tetragonal Ba2MnPt3Sn4 (P-4m2); r2SCAN; average DOS within approximately ±0.4 eV of the Fermi level 0.494 states/eV per atom; spin polarization P close to the Fermi level -0.44 %; maximum local spin moment 4.185 μ_B
trigonal TaSn2 (P3_212); LDA; average DOS within approximately ±0.4 eV of the Fermi level 0.435 states/eV per atom
orthorhombic Mo4NiCuAl10 (Pmmm), neutral Mo-site vacancy (V_Mo) (site 2 of 3), 32-site supercell; LDA; average DOS within approximately ±0.4 eV of the Fermi level 0.416 states/eV per atom
Ti2Ta (P21/m); r2SCAN+SOC; average DOS within approximately ±0.4 eV of the Fermi level 1.313 states/eV per atom
tetragonal Sc2Rh4ZnGa (P4/mmm); BEEF-vdW; average DOS within approximately ±0.4 eV of the Fermi level 0.329 states/eV per atom
Ti5Ta5W2 (C2/m), Sc substituting for Ta (site 1 of 3), 1 in 15; HSE06; average DOS within approximately ±0.4 eV of the Fermi level 0.917 states/eV per atom
tetragonal Th2Pd2In (P4/mbm); r2SCAN; average DOS within approximately ±0.4 eV of the Fermi level 0.658 states/eV per atom
PdNi2Sn (P4/mmm), Zn substituting for Pd, 1 in 8; HISS (remark: doubtful: the average over energy may be far from the value at the Fermi level itself, and can even change the other way); average DOS within approximately ±0.4 eV of the Fermi level 0.235 states/eV per atom